Simulation summary

Task: estimate the PBEsol ΔSCF on r2SCAN geometries result for the O_P–H_i pair in 3C-gallium monophosphide (charge 0, atom: P with 4 Ga at 2.33 to 2.35 Å, 3.1 Å from the defect) (remark: such values missed their lab check, which had only other elements; one k-point can split like atoms by about 0.3 eV).
Answer: P 2p XPS chemical shift relative to the defect-free host -0.12 eV